amorphous InGaZnO₄ generated with a cooling rate of 270 K/ps, O atom (bonded to 2 In and 1 Ga; 2.86 Å from the defect) at interstitial H (charge -1; as H on metal; nearest metals Ga at 1.7 Å, In at 2.0 Å, In at 2.7 Å, Ga at 3.1 Å and Ga at 3.1 Å) | r2SCAN (remark: such values missed their lab check; a learned potential made the glass; usually not the lowest form at this charge) | quadrupole coupling C_Q of ¹⁷O 5.15 MHz | field-gradient asymmetry η 0.46